Formula, Space group, Theory, Remark, Median energy of the optical transitions [eV]
Ba2SnTeS6, Pmn2_1, HSEsol, doubtful: the result may have an error that comes from the set-up or the analysis, 4.505
tetragonal silicon disulfide, I-42d, DFT-PBEsol, -, 6.108
InGaAl8As4Sb6, Pm, DFT-HSE06, -, 4.431
Zn6Cd2SeTe7, Pmm2, M08-SO, -, 6.777
RaNaAgSiS4, C2, DFT-HSE06, -, 7.408
MgGa2GeN4, Amm2, DFT-r2SCAN, -, 7.660
BeHg3S4, P-43m, DFT-HSE06, -, 5.547
BeHg2PbS4, P-42m, sX-LDA, -, 4.964